Computed values

transition-state theory on optB88-vdW//r²SCAN+rVV10 (no better than guessing on published processes) predicts that the initial uptake of tricarbonyl(trimethylenemethane)ruthenium after the inhibitor aniline (100 Pa; a full layer wherever it stays) on bare TiN(100) surface versus an amorphous SiO$_{2}$ surface with 4.1 OH per nm² (gas-phase precursor at a pressure of 10 Pa) (remark: r2SCAN+rVV10 missed its lab check on sticking probabilities; first steps on ideal surfaces, not a film's selectivity; one patch of a glass that a learned potential made; the reference surface relaxed to a lower form; the slab has a lower form; this approach missed its lab check on selectivity; uptake on TiN(100) is rough) has a log10 of the uptake rate on TiN(100) over that on SiO2 (150 °C) of -51.7.